O3 on Cl/Ru(0001) at an Cl precoverage of 5.9 atoms/nm², simulation cell of 1.02 nm² in the surface plane / rev-vdW-DF2 (remark: an adsorbed state may be short-lived; it may split as it lands) / minimum adsorbate–surface O–Ru distance: 1.96 Å / max. O-O bond length (adsorbate): 1.41 Å